DFT results

compound; space group; theory; result
SrPdAuGa2; P4/nmm; r2SCAN; "electron occupation of the 4p subshell per gallium atom 2.3; Ga 4p-band center vs. E_F (occupied states) -2.79 eV"
CsU2O6; Imma; r²SCAN+U; "electron occupation of the 2p subshell per oxygen atom 4.6; O 2p-band center vs. VBM (occupied states) -2.91 eV"
MgCuBi; P63mc; r2SCAN; "electron occupation of the 3d subshell per copper atom 9.8; Cu 3d-band center vs. E_F (occupied states) -3.64 eV; electron occupation of the 6s subshell per bismuth atom 1.8; Bi 6s-band center vs. E_F (occupied states) -11.73 eV; electron occupation of the 6p subshell per bismuth atom 4.4; Bi 6p-band center vs. E_F (occupied states) -3.47 eV"
orthorhombic WFe2P12 (tungsten iron phosphide); Pbcn; r2SCAN; "electron occupation of the 5d subshell per tungsten atom 5.3; W 5d-band center vs. E_F (occupied states) -3.03 eV; electron occupation of the 3d subshell per iron atom 7.1; Fe 3d-band center vs. E_F (occupied states) -1.90 eV; electron occupation of the 3p subshell per phosphorus atom 3.4; P 3p-band center vs. E_F (occupied states) -4.88 eV"
rhombohedral intermetallic Ba4Ag2Ga; R-3m; r2SCAN; "electron occupation of the 5p subshell per barium atom 6.0; Ba 5p-band center vs. E_F (occupied states) -14.34 eV; electron occupation of the 4d subshell per silver atom 9.9; Ag 4d-band center vs. E_F (occupied states) -4.77 eV; electron occupation of the 4s subshell per gallium atom 1.7; Ga 4s-band center vs. E_F (occupied states) -5.45 eV"
La2Ni3PdP4; P-4m2; r2SCAN; "electron occupation of the 5d subshell per lanthanum atom 2.3; electron occupation of the 4f subshell per lanthanum atom 0.2; La 4f-band center vs. E_F (occupied states) -2.29 eV; electron occupation of the 3d subshell per nickel atom 8.8; Ni 3d-band center vs. E_F (occupied states) -2.33 eV; electron occupation of the 4d subshell per palladium atom 9.2"
C17H12Cl4N2O4; P-1; r²SCAN+rVV10; "electron occupation of the 2p subshell per nitrogen atom 3.4; N 2p-band center vs. VBM (occupied states) -6.89 eV; electron occupation of the 3p subshell per chlorine atom 5.1; Cl 3p-band center vs. VBM (occupied states) -3.11 eV"
Sr2Mg6In3; P-62m; r2SCAN; "electron occupation of the 5s subshell per indium atom 1.7; In 5s-band center vs. E_F (occupied states) -5.41 eV; electron occupation of the 5p subshell per indium atom 3.5; In 5p-band center vs. E_F (occupied states) -1.54 eV"
tetragonal Cu2VSe4 (copper vanadium selenide); P-42m; r²SCAN+rVV10; "electron occupation of the 3d subshell per copper atom 9.6; Cu 3d-band center vs. E_F (occupied states) -2.55 eV; electron occupation of the 3d subshell per vanadium atom 3.9; V 3d-band center vs. E_F (occupied states) -2.20 eV; electron occupation of the 4p subshell per selenium atom 4.5; Se 4p-band center vs. E_F (occupied states) -2.71 eV"
orthorhombic Al2PdPt2ZnZr3; Amm2; r2SCAN; "electron occupation of the 4d subshell per zirconium atom 3.0; Zr 4d-band center vs. E_F (occupied states) -2.61 eV; electron occupation of the 4d subshell per palladium atom 9.3; Pd 4d-band center vs. E_F (occupied states) -4.03 eV; electron occupation of the 5d subshell per platinum atom 8.9; Pt 5d-band center vs. E_F (occupied states) -4.22 eV"
monoclinic KNa4O5Sb; C2/m; r2SCAN; "electron occupation of the 2p subshell per oxygen atom 5.2; O 2p-band center vs. VBM (occupied states) -1.42 eV"
YSe3O9; Cc; r2SCAN; "electron occupation of the 4d subshell per yttrium atom 1.1; Y 4d-band center vs. VBM (occupied states) -3.42 eV; electron occupation of the 4p subshell per selenium atom 1.8; Se 4p-band center vs. VBM (occupied states) -5.09 eV; electron occupation of the 2p subshell per oxygen atom 4.8; O 2p-band center vs. VBM (occupied states) -2.47 eV"
tetragonal AgMgInF6 (silver magnesium indium fluoride); P42nm; r2SCAN; "electron occupation of the 4d subshell per silver atom 9.9; Ag 4d-band center vs. VBM (occupied states) -0.82 eV; electron occupation of the 5s subshell per indium atom 0.4; In 5s-band center vs. VBM (occupied states) -7.00 eV; electron occupation of the 5p subshell per indium atom 0.5; In 5p-band center vs. VBM (occupied states) -5.31 eV"
tetragonal ordered CaPt2Ga0.5Al1.5; P-4m2; r2SCAN; "electron occupation of the 5d subshell per platinum atom 9.1; Pt 5d-band center vs. E_F (occupied states) -3.92 eV; electron occupation of the 4s subshell per gallium atom 1.2; Ga 4s-band center vs. E_F (occupied states) -6.89 eV; electron occupation of the 4p subshell per gallium atom 2.3; Ga 4p-band center vs. E_F (occupied states) -3.67 eV"
C7H6N2S; P21/m; r²SCAN+rVV10; "electron occupation of the 3p subshell per sulfur atom 4.4; S 3p-band center vs. VBM (occupied states) -1.70 eV"
monoclinic Br2Te5; C2/c; r²SCAN+rVV10; "electron occupation of the 5s subshell per tellurium atom 1.9; Te 5s-band center vs. VBM (occupied states) -11.28 eV; electron occupation of the 5p subshell per tellurium atom 3.9; Te 5p-band center vs. VBM (occupied states) -3.04 eV; electron occupation of the 4p subshell per bromine atom 5.4; Br 4p-band center vs. VBM (occupied states) -2.58 eV"
Pd3PtAs2; Cmc21; r2SCAN; "electron occupation of the 4d subshell per palladium atom 9.2; Pd 4d-band center vs. E_F (occupied states) -3.10 eV; electron occupation of the 5d subshell per platinum atom 8.8; Pt 5d-band center vs. E_F (occupied states) -3.78 eV; electron occupation of the 4s subshell per arsenic atom 1.7; As 4s-band center vs. E_F (occupied states) -11.97 eV"
trigonal intermetallic LiAcPt2Sn2; P-3m1; r2SCAN; "electron occupation of the 5s subshell per tin atom 1.4; Sn 5s-band center vs. E_F (occupied states) -7.83 eV; electron occupation of the 5p subshell per tin atom 2.8; Sn 5p-band center vs. E_F (occupied states) -3.17 eV"
monoclinic PRbSe4Sn; P21/m; r²SCAN+rVV10; "electron occupation of the 4p subshell per rubidium atom 6.0; Rb 4p-band center vs. VBM (occupied states) -10.89 eV; electron occupation of the 5s subshell per tin atom 1.9; Sn 5s-band center vs. VBM (occupied states) -5.22 eV; electron occupation of the 5p subshell per tin atom 1.6; electron occupation of the 3p subshell per phosphorus atom 2.9"
tetragonal intermetallic Mg8Sn; I4/mmm; r2SCAN; "electron occupation of the 5s subshell per tin atom 1.8; Sn 5s-band center vs. E_F (occupied states) -7.61 eV; electron occupation of the 5p subshell per tin atom 4.2; Sn 5p-band center vs. E_F (occupied states) -2.90 eV"
tetragonal TbIr4B4 (terbium iridium boride); P42/n; r2SCAN; "electron occupation of the 5d subshell per terbium atom 2.0; Tb 5d-band center vs. E_F (occupied states) -3.48 eV; electron occupation of the 5d subshell per iridium atom 7.8; Ir 5d-band center vs. E_F (occupied states) -4.12 eV; electron occupation of the 2p subshell per boron atom 2.5; B 2p-band center vs. E_F (occupied states) -5.45 eV"
monoclinic K2AcBiTe4 (potassium actinium bismuth telluride); P2/m; r²SCAN+rVV10; "electron occupation of the 5f subshell per actinium atom 0.4; Ac 5f-band center vs. VBM (occupied states) -2.04 eV; electron occupation of the 5s subshell per tellurium atom 1.8; Te 5s-band center vs. VBM (occupied states) -9.58 eV; electron occupation of the 5p subshell per tellurium atom 4.7; Te 5p-band center vs. VBM (occupied states) -1.11 eV"
Li2NpSe3; Cmmm; r2SCAN; "electron occupation of the 6d subshell per neptunium atom 2.3; electron occupation of the 5f subshell per neptunium atom 4.0; Np 5f-band center vs. VBM (occupied states) -1.07 eV; electron occupation of the 4p subshell per selenium atom 4.7; Se 4p-band center vs. VBM (occupied states) -2.08 eV"
orthorhombic intermetallic Pd2Pt5In; Pbam; r2SCAN; "electron occupation of the 4d subshell per palladium atom 9.3; Pd 4d-band center vs. E_F (occupied states) -2.79 eV; electron occupation of the 5d subshell per platinum atom 9.0; Pt 5d-band center vs. E_F (occupied states) -3.06 eV; electron occupation of the 5s subshell per indium atom 1.1; In 5s-band center vs. E_F (occupied states) -6.88 eV"
tetragonal KLaSe4 (potassium lanthanum selenide); P4/nbm; r²SCAN+rVV10; "electron occupation of the 3p subshell per potassium atom 6.0; K 3p-band center vs. VBM (occupied states) -13.80 eV; electron occupation of the 5d subshell per lanthanum atom 1.8; electron occupation of the 4f subshell per lanthanum atom 0.2; La 4f-band center vs. VBM (occupied states) -1.68 eV; electron occupation of the 4p subshell per selenium atom 4.5"
triclinic C11H9Cl2N3O4; P-1; r²SCAN+rVV10; "electron occupation of the 2p subshell per carbon atom 2.4; C 2p-band center vs. VBM (occupied states) -5.85 eV; electron occupation of the 1s subshell per hydrogen atom 0.6; H 1s-band center vs. VBM (occupied states) -7.29 eV; electron occupation of the 2p subshell per oxygen atom 4.6; O 2p-band center vs. VBM (occupied states) -4.22 eV"
monoclinic Co3FeLi4O16P4; Pm; r²SCAN+U; "electron occupation of the 2p subshell per oxygen atom 5.1; O 2p-band center vs. VBM (occupied states) -4.75 eV"
monoclinic Bi2CoSnO6 (bismuth cobalt tin oxide); P21/c; r²SCAN+U; "electron occupation of the 5s subshell per tin atom 0.6; Sn 5s-band center vs. VBM (occupied states) -7.02 eV; electron occupation of the 5p subshell per tin atom 0.9; Sn 5p-band center vs. VBM (occupied states) -4.64 eV; electron occupation of the 2p subshell per oxygen atom 5.1; O 2p-band center vs. VBM (occupied states) -2.92 eV"
LaCoNi2; R3m; r2SCAN; "electron occupation of the 5d subshell per lanthanum atom 2.3; La 5d-band center vs. E_F (occupied states) -2.52 eV; electron occupation of the 4f subshell per lanthanum atom 0.2; La 4f-band center vs. E_F (occupied states) -1.87 eV; electron occupation of the 3d subshell per cobalt atom 7.7; Co 3d-band center vs. E_F (occupied states) -2.67 eV"
rhombohedral ordered Ga0.5Al0.5Sb; R3m; r²SCAN+rVV10; "electron occupation of the 5p subshell per antimony atom 3.5; Sb 5p-band center vs. VBM (occupied states) -2.78 eV"
Sr5Pd2Ga; I4/mcm; r2SCAN; "electron occupation of the 4d subshell per palladium atom 9.7; Pd 4d-band center vs. E_F (occupied states) -2.76 eV; electron occupation of the 4s subshell per gallium atom 1.7; Ga 4s-band center vs. E_F (occupied states) -5.54 eV; electron occupation of the 4p subshell per gallium atom 3.4; Ga 4p-band center vs. E_F (occupied states) -0.81 eV"
triclinic TlScSn2Br8 (thallium scandium tin bromide); P-1; r²SCAN+rVV10; "electron occupation of the 6s subshell per thallium atom 2.0; Tl 6s-band center vs. VBM (occupied states) -3.64 eV; electron occupation of the 6p subshell per thallium atom 0.8; electron occupation of the 3d subshell per scandium atom 1.5; electron occupation of the 5s subshell per tin atom 1.9; Sn 5s-band center vs. VBM (occupied states) -4.92 eV"